{"compound": "amorphous In2O3", "system": "O atom (of a hydroxyl; neighbours In at 2.14 Å (which has 6 O), In at 2.17 Å (6 O), In at 2.20 Å (5 O); H at 1.044 Å; 1.04 Å from the defect) at interstitial H (charge +1; as a hydroxyl; nearest metals In at 2.5 Å, In at 2.6 Å, In at 2.7 Å, In at 2.7 Å and In at 2.7 Å)", "method": "LAK on r²SCAN geometries", "remark": "such values missed their lab check; a learned potential made the glass; the sign means little, as η is near 1", "NQCC C_Q for ¹⁷O [MHz]": -3.15, "asymmetry parameter of the nuclear quadrupole interaction": 0.82}
{"compound": "amorphous In-Ga-Zn oxide (In:Ga:Zn = 4:2:3)", "system": "O atom (bonded to 2 In and 1 Ga; 2.91 Å from the defect) at interstitial H (charge -1; as a hydroxyl; nearest metals Zn at 2.4 Å, Zn at 2.6 Å, Ga at 2.7 Å, In at 2.8 Å and In at 2.8 Å)", "method": "HSE06 on r²SCAN geometries", "remark": "such values missed their lab check; a learned potential made the glass; metals trap two of the electrons, and in HSE06 such forms are almost never as stable as charge +1", "NQCC C_Q for ¹⁷O [MHz]": 4.80}
{"compound": "amorphous phase of In-Ga-Zn-O with 10:1:1 cation stoichiometry", "system": "O atom (bonded to 2 In and 1 Ga; 2.34 Å from the defect) at an O vacancy holding two H (charge +2; as one H on metal and a hydroxyl; the missing O was bonded to 2 In, 1 Ga and 1 Zn; nearest metals In at 2.1 Å, Zn at 2.2 Å, In at 2.2 Å, Ga at 2.4 Å and Ga at 3.7 Å)", "method": "HSE06 on r²SCAN geometries", "remark": "such values missed their lab check; a learned potential made the glass", "NQCC C_Q for ¹⁷O [MHz]": 4.60}
{"compound": "low-density amorphous InGaZnO4 (4.75 g/cm³)", "system": "O atom (bonded to 1 In, 1 Ga and 1 Zn at 1.84 to 2.14 Å), pristine, quenched model 8", "method": "r²SCAN with semicore states", "remark": "such values missed their lab check; a learned potential made the glass", "NQCC C_Q for ¹⁷O [MHz]": 5.82}
{"compound": "amorphous phase of In-Ga-Zn-O with 2:1:1 cation stoichiometry", "system": "O atom (bonded to 2 Ga and 2 Zn; 2.73 Å from the defect) at an O vacancy (charge +2; the missing O was bonded to 2 Ga and 1 Zn; nearest metals Zn at 2.0 Å, Ga at 2.2 Å, Ga at 2.3 Å, Ga at 2.5 Å and Ga at 3.3 Å)", "method": "LAK on r²SCAN geometries", "remark": "such values missed their lab check; a learned potential made the glass", "NQCC C_Q for ¹⁷O [MHz]": 2.99}
{"compound": "amorphous In-Zn-O with In:Zn = 1:1", "system": "O atom (bonded to 3 In and 1 Zn; 2.79 Å from the defect) at an O vacancy (charge +2; the missing O was bonded to 4 In; nearest metals In at 2.3 Å, In at 2.3 Å, In at 2.3 Å, In at 2.5 Å and In at 3.3 Å)", "method": "DFT-r2SCAN", "remark": "such values missed their lab check; a learned potential made the glass; the structure isn't a minimum in HSE06; includes a lasting rearrangement of the glass", "NQCC C_Q for ¹⁷O [MHz]": 2.70, "asymmetry parameter of the nuclear quadrupole interaction": 0.77}
{"compound": "amorphous In-Ga-O with In:Ga = 1:2", "system": "O atom (bonded to 3 Ga at 1.83 to 2.06 Å), pristine, quenched model 1", "method": "LAK on r²SCAN geometries", "remark": "such values missed their lab check; a learned potential made the glass", "NQCC C_Q for ¹⁷O [MHz]": 4.15}
{"compound": "amorphous Ga-Zn oxide (Ga:Zn = 1:2)", "system": "O atom (bonded to 2 Ga and 1 Zn; to 3 Ga without the defect; 2.50 Å from the defect) at an O vacancy (charge +2; the missing O was bonded to 1 Ga and 2 Zn; nearest metals Zn at 2.1 Å, Ga at 2.5 Å, Zn at 2.5 Å, Ga at 2.6 Å and Ga at 3.7 Å)", "method": "DFT-r2SCAN", "remark": "such values missed their lab check; a learned potential made the glass", "NQCC C_Q for ¹⁷O [MHz]": 4.19, "asymmetry parameter of the nuclear quadrupole interaction": 0.41}
{"compound": "amorphous In-Zn oxide (In:Zn = 1:3)", "system": "O atom (bonded to 4 Zn; 1.65 Å from the defect) at interstitial H (charge +1; as a hydroxyl; nearest metals Zn at 2.3 Å, Zn at 2.4 Å, Zn at 2.4 Å, Zn at 2.6 Å and Zn at 2.6 Å)", "method": "DFT-r2SCAN", "remark": "such values missed their lab check; a learned potential made the glass", "NQCC C_Q for ¹⁷O [MHz]": 1.58, "asymmetry parameter of the nuclear quadrupole interaction": 0.73}
{"compound": "amorphous In-Ga-Zn oxide (In:Ga:Zn = 2:3:1)", "system": "O atom (bonded to 1 In, 2 Ga and 1 Zn at 1.86 to 2.25 Å), defect-free, quenched sample 1", "method": "LAK on r²SCAN geometries", "remark": "such values missed their lab check; a learned potential made the glass", "NQCC C_Q for ¹⁷O [MHz]": -1.88}
{"compound": "amorphous In-Ga-Zn oxide (In:Ga:Zn = 1:3:2)", "system": "O atom (bonded to 2 Ga and 1 Zn at 1.81 to 1.91 Å), defect-free, quenched sample 1", "method": "DFT-r2SCAN", "remark": "such values missed their lab check; a learned potential made the glass", "NQCC C_Q for ¹⁷O [MHz]": 5.04, "asymmetry parameter of the nuclear quadrupole interaction": 0.25}
{"compound": "amorphous phase of In-Ga-Zn-O with 3:1:2 cation stoichiometry", "system": "O atom (bonded to 4 In at 2.08 to 2.28 Å), pristine, quenched model 5", "method": "LAK on r²SCAN geometries", "remark": "such values missed their lab check; a learned potential made the glass", "NQCC C_Q for ¹⁷O [MHz]": 2.66}
{"compound": "amorphous In-Ga-Zn oxide (In:Ga:Zn = 4:1:1)", "system": "O atom (bonded to 4 In; 3.63 Å from the defect) at interstitial H (charge -1; as a hydroxyl; nearest metals In at 2.5 Å, Zn at 2.6 Å, In at 2.7 Å, In at 2.7 Å and In at 3.0 Å)", "method": "HSE06 on r²SCAN geometries", "remark": "such values missed their lab check; a learned potential made the glass; it may ionize in a larger cell; metals trap two of the electrons, and in HSE06 such forms are almost never as stable as charge +1; the sign means little, as η is near 1", "NQCC C_Q for ¹⁷O [MHz]": 2.41}
{"compound": "amorphous Ga-Zn oxide (Ga:Zn = 5:1)", "system": "O atom (bonded to 3 Ga; 3.89 Å from the defect) at interstitial H (charge +1; as a hydroxyl; nearest metals Ga at 2.3 Å, Ga at 2.4 Å, Zn at 2.4 Å, Ga at 2.7 Å and Ga at 2.8 Å)", "method": "DFT-r2SCAN", "remark": "such values missed their lab check; a learned potential made the glass", "NQCC C_Q for ¹⁷O [MHz]": 6.06, "asymmetry parameter of the nuclear quadrupole interaction": 0.55}
{"compound": "amorphous In-Zn-O with In:Zn = 5:1", "system": "O atom (bonded to 3 In and 1 Zn at 2.08 to 2.35 Å), pristine, quenched model 2", "method": "LAK on r²SCAN geometries", "remark": "such values missed their lab check; a learned potential made the glass; the sign means little, as η is near 1", "NQCC C_Q for ¹⁷O [MHz]": 2.13}
{"compound": "amorphous In-Ga-Zn oxide (In:Ga:Zn = 2:1:2)", "system": "O atom (bonded to 2 In and 1 Ga at 1.83 to 2.21 Å), defect-free, quenched sample 3", "method": "r²SCAN with semicore states", "remark": "such values missed their lab check; a learned potential made the glass", "NQCC C_Q for ¹⁷O [MHz]": 4.47}